Simulation summary

hydrogen interstitial (H_i) in low-density amorphous InGaZnO4, density 4.75 g/cc, 168-atom model no. 5, EF = E_CBM, chemical potential from ½H2 by HSE06 (relaxed in HSE06) (remark: a learned potential made the glass; not checked against measurements) => formation energy at the most stable site (charge +1) -0.81 eV, formation energy at the most stable site (charge -1, counting only the hydride at -1) -0.01 eV, formation energy at the most stable site (charge -1, as a hydroxyl beside two trapped electrons) -0.26 eV